Simulation summary

Ba4Cu3Si20 in Pm-3n by r2SCAN -> bulk modulus 80 GPa
TlBa2O3Br in P4/nmm by r2SCAN -> energy above hull 17 meV/atom, cohesive energy 4.41 eV/atom, density 6.80 g/cm³, formation energy with spin-orbit coupling -2.110 eV/atom
La6Pt2Sn in Immm by r2SCAN -> energy of formation -0.79 eV/atom
La6Ni2Ge in Immm by r2SCAN -> electrons per atom (filled shells, La 5d) 2.3, band centre from the Fermi level (filled shells, La 5d) -1.51 eV, electrons per atom (filled shells, La 4f) 0.2, band centre from the Fermi level (filled shells, La 4f) -1.28 eV, electrons per atom (filled shells, Ni 3d) 8.8, band centre from the Fermi level (filled shells, Ni 3d) -2.07 eV
ZnInGa5 in P4/mmm by r2SCAN -> permittivity at 633 nm (ε1) -51, permittivity at 633 nm (ε2) 27
C10H20ClNO3 in Cc by r²SCAN+rVV10 -> distance to the next valence band 0.00 eV
WNi12Al3 in P4/mmm by r2SCAN -> mean Bader basin volume (W) 13.0 Å³, mean Bader basin volume (Ni) 12.4 Å³, mean Bader basin volume (Al) 5.2 Å³
PdAu6Zn in I4/mmm by r2SCAN -> bulk modulus 150 GPa
GdSbI6 in C2 by r²SCAN+rVV10 -> other spins edge below the valence band top 0.02 eV, other spins edge above the conduction band bottom 0.32 eV
Ba2PtSn6 in P-3m1 by r2SCAN -> plasma frequency 3.84 eV, rms Fermi velocity 6.78 ×10⁵ m/s, resistivity times mean free path 24.2 ×10⁻¹⁶ Ω m², lowest plasma frequency 3.47 eV, highest plasma frequency 4.01 eV, resistivity times mean free path along best axis 22.3 ×10⁻¹⁶ Ω m²
Au2GaSn in Pmmn by r2SCAN -> interband ε2 (0.5 eV) 78, interband ε2 (0.75 eV) 54, interband ε2 (1 eV) 52, interband ε2 (1.25 eV) 50, interband ε2 (1.5 eV) 43, interband ε2 (2 eV) 25
Mg2HfRh4Sn in P4/mmm by r2SCAN -> plasma frequency 3.54 eV, rms Fermi velocity 5.44 ×10⁵ m/s, resistivity times mean free path 25.0 ×10⁻¹⁶ Ω m², lowest plasma frequency 3.39 eV, highest plasma frequency 3.61 eV, resistivity times mean free path along best axis 24.8 ×10⁻¹⁶ Ω m²